formula; symmetry; system; functional; strain energy Es [meV per atom]; average in-plane stress (tensile positive) [GPa]
PbBi2TiO6; R3, #146; biaxial ε∥ = +2%, (0001) plane; MACE-MPA-0+D3(BJ) (machine-learned potential); 7.408; 4.033
ordered Hf0.25Zr0.75O2; Pmm2, #25; biaxial ε∥ = +0.8%, (100) plane; GGA-PBEsol; 1.115; 2.314